formula & space group & case & theory & remark & calculated band-gap energy [eV] & expt. \\
\hline
Sc₄PtCo₂Ga & R-3m & - & HSE06 & - & 0.00 & - \\
Pb₂HgTe₂Cl₂ & C2/m & - & r2SCAN & - & 1.50 & - \\
Pb₃Si₃N₈ & P-6 & -0.8% (0001) biaxial strain & HSE06 & - & 1.38 & - \\
HfTaSnS₆ & P3m1 & - & r2SCAN+D3(BJ) & - & 0.00 & - \\
C₁₁H₂₄Cl₆Ga₂Te₂ & P-1 & - & DD-RSH-CAM & - & 6.81 & - \\
C₁₂H₁₄Cl₂P₂O₈ & P-1 & - & DD-r2SCANH & - & 5.82 & - \\
PdAgZnAl & F-43m & using the PdAgZnIn cell parameters & optB88-vdW & - & 0.00 & - \\
PbIn₂O₄ & R-3m & - & rev-vdW-DF2 & - & 0.00 & - \\
ZrTiSn₂Se₂ & P4mm & external pressure of 2 GPa & PBEsol & - & 0.00 & - \\
Pt2Pd8MgInGe2 & I4/mmm & +1.2% biaxial strain in the (001) plane & PBEsol & - & 0.00 & - \\
Cu₂In₃Si₂ & C2/m & - & optPBE-vdW & - & 0.00 & - \\
ordered Sr₀.₇₅Ca₀.₂₅O & Pm-3m & - & HSE06 & - & 4.86 & - \\
PtPdSi₂ & P2₁/m & +3.6% (010) biaxial strain, out-of-plane dimension fixed & optB88-vdW & - & 0.00 & - \\
V3W3RhGa & R3 & - & PBEsol & - & 0.00 & - \\
KUF₆ & R-3 & - & HSE06 & - & 4.34 & - \\
NiTaF₆ & I4/mmm & - & PBEsol+DMFT & - & 0.00 & - \\
C₄H₄GaI₃N₂ & P-1 & -2.4% (010) biaxial strain & HISS+SOC & - & 3.51 & - \\
NaHf₂Cl₆ & P-31m & - & HSE06 & - & 0.00 & - \\
RhCo3Ni2Pt6 & I4/mmm & - & HSE06 & - & 0.00 & - \\
Sn4SiS4Se6 & P3m1 & - & HSE06+D3 & - & 0.94 & - \\
Ga₂B₄N₅As & P3m1 & using the Ga₂B₄N₅P cell parameters & HSE06 & - & 0.00 & - \\
YRu₄Pb₆ & I-42m & using the YRu₄Sn₆ cell parameters & AM05 & - & 0.00 & - \\
NiNb & Pm-3m & - & PBEsol+DMFT & - & 0.00 & - \\
TiMoN & I4₁md & ε_[110] = +2%, uniaxial & LAK & - & 0.00 & - \\
B2 YbZn & Pm-3m & - & HSE06 & - & 0.00 & - \\
carbon ditelluride (CTe₂) & P4₂/mnm & external pressure of 1.5 GPa & HSE06+D3 & - & 0.73 & - \\
BaSrTi2O6 & Cm & - & GW (G₀W₀@PBEsol) & - & 3.63 & Ba0.5Sr0.5TiO3 (alloy, Pm-3m): optical gap = 3.96 eV (film) \\
CoNi₄Pd₃ & Cmmm & - & PBEsol & - & 0.00 & - \\
Ge2Ga2Te5 & P-3m1 & - & r2SCAN+rVV10 & - & 0.00 & - \\
C₆H₆IP & P2₁/m & ε_[010] = -1.6%, uniaxial & r2SCAN+rVV10 & - & 2.90 & - \\
BaIn4Sb2 & C2/m & - & r2SCAN & - & 0.00 & - \\
TiCoAgAl & I-4m2 & - & HSE12s & doubtful: it relaxed to a cell whose proportions differ from the given one's by over 8% & 0.00 & - \\